With GFN1-xTB (tight binding), we obtain for tetradymite-type Bi2Te2Se (+0.75% uniaxial strain along [1-100]) an E_strain of 0.166 meV/atom and a σ (uniaxial, tension positive) of 0.247 GPa.
Calculations on SiSn (space group P3m1) (-2.25% biaxial strain in the (0001) plane, other dimensions held) with PET-MAD-S 1.6 (machine-learned potential) yield an E_strain of 12.85 meV/atom and a direction-averaged in-plane stress σip (positive for tension) of -3.511 GPa.
With MS0, we obtain for BC8 Si (+2.4% uniaxial strain along [001]) an E_strain of 6.101 meV/atom and a σ (uniaxial, tension positive) of 4.562 GPa.
With PET-OMAD-S (machine-learned potential), we obtain for Ta4HfC3N (space group Cm) (-0.5% uniaxial strain along [100]) an E_strain of 0.295 meV/atom and a σ (uniaxial, tension positive) of -1.630 GPa.